DFT results

Q: What does r²SCAN+D3(BJ) give for a sheet of alpha-TiCl3 in R-3 (2 layers)?
A: The total magnetic moment per atom is 0.2 μ_B/atom.

Q: What does DFT-LDA give for a 2D sheet of VCrP2Se8 in C2 (N = 2 layers)?
A: The total magnetic moment per atom is 0.4 μ_B/atom.

Q: What does DFT (PBE) give for a (110) film of NiFe (about 9 Å thick ({100} on the underlying cubic axes), with Mn for the outermost Fe)?
A: The total magnetic moment per atom is 1.9 μ_B/atom.

Task: estimate the DFT-LDA result for FePd(11-20) in R-3m (8.0 Å thick).
Answer: total magnetic moment per atom 1.6 μ_B/atom

Q: What does DFT (PBEsol) give for the (100) surface of CoFe in Cmmm (8.3 Å film)?
A: The total magnetic moment per atom is 2.2 μ_B/atom.

Q: What does LDA+U give for Mg2FeNiF8 in Immm?
A: The total magnetic moment per atom is 0.5 μ_B/atom.

Q: What does DFT (PBE) give for FeYAsS(100) in P4/nmm (4.4 Å thick)?
A: The total magnetic moment per atom is 0.5 μ_B/atom.

Q: What does r2SCAN meta-GGA give for TiTa2NbO8(010) in Imm2 (3.4 Å thick) (remark: doubtful)?
A: The total magnetic moment per atom is 0.1 μ_B/atom.

Q: What does DFT-LDA give for B2 CoSi(110) (9.7 Å thick)?
A: The total magnetic moment per atom is 0.1 μ_B/atom.

Q: What does vdW-DF give for PdNi2(001) in C2/c (8.4 Å thick)?
A: The total magnetic moment per atom is 0.6 μ_B/atom.

Task: estimate the PW91 result for Ni(111) (8.0 Å thick).
Answer: total magnetic moment per atom 0.6 μ_B/atom

Q: What does WC give for a slab model of the (001) surface of Co (about 12 Å thick, with iron in place of the outermost cobalt)?
A: The total magnetic moment per atom is 2.0 μ_B/atom.